At the r²SCAN level, a (010) slab of triclinic FeIrO6Sr2 (P-1) shows an E_vac − EF of 3.5 eV. According to r²SCAN, a (112) slab of tetragonal CoFe6Si (P4/mmm) has an E_vac − EF of 4.8 eV. At the r²SCAN level, orthorhombic Al6Fe6Y (Immm) shows a shear modulus of elasticity of 87 GPa and a Young's modulus (Y) of 211 GPa. According to r²SCAN, monoclinic PtTe5 (P2/m) has a compression modulus of 35 GPa. At the G0W0 with spin-orbit coupling level, tetragonal Ag8Al7InS16 (I-4) shows a calculated bandgap of 3.2 eV. At the r²SCAN+U level, triclinic Cr8F48Ti7Y (P-1) shows a shear modulus of elasticity of 30 GPa and a Young's modulus (Y) of 67 GPa. At the r²SCAN level, trigonal CuP18Sb18Sc35 (P3m1) shows a cell volume per atom of 22 Å^3/atom. According to DD-RSH-CAM with spin-orbit coupling, tetragonal Be4CdTe5 (I-4m2) has a calculated DD-RSH-CAM direct–fundamental gap difference Eg,dir − Eg of 0.00 eV. According to the study of doping limits (r²SCAN, against HSE06's band edges), B3 magnesium sulfide has an n-type doping limit below the CBM of -0.62 eV and a VBM-referenced Fermi energy at the hole-doping limit of 0.57 eV. At the r²SCAN level, PtZnSb (F-43m) shows a shear modulus of elasticity of 25 GPa and a Young's modulus (Y) of 70 GPa. According to LDA against the same mixture relaxed again, ScMnSi2 (Pbam) (compare: mixture) has a ΔE_LDA vs. competing-phase mixture of -13 meV per atom. According to r²SCAN, Bi2In3O8 (C2/m) has a formation energy of -1.5 eV atom⁻¹.